Calculated properties

the aqueous reaction HF + Sc(OH)2(NHSc(OH)2(H2O))(H2O) → Sc(OH)2(NH2)(H2O) + ScF(OH)2(H2O), undissociated molecules at 1 mol/L in pure water, no explicit solvent / DLPNO-CCSD(T)/CBS//B3LYP-D4 plus ωB97M-V/SMD solvation (remark: checked against only a few measurements; the continuum hydrates HF too weakly) / Gibbs energy of reaction at 25 °C: -110.7 kJ/mol
H2O2 + SiH(OH)(SiH3)2 → H2O + SiH(OH)(SiH3)(OSiH3) (in water), solutes in molecular (undissociated) form, 1 M in pure water, implicit solvation only / DLPNO-CCSD(T)/CBS//B3LYP-D4 plus ωB97M-V/SMD solvation (remark: checked against only a few measurements) / Gibbs energy of reaction at 25 °C: -536.5 kJ/mol